Computed values

Q: What does DFT (r2SCAN) give for FeLaSi2 (space group Cmcm)?
A: The density is 5.60 g/cm³, the energy above competing phases is 3 meV/atom, the cohesive energy is 5.06 eV/atom and the states at Fermi level is 0.39 per eV per atom.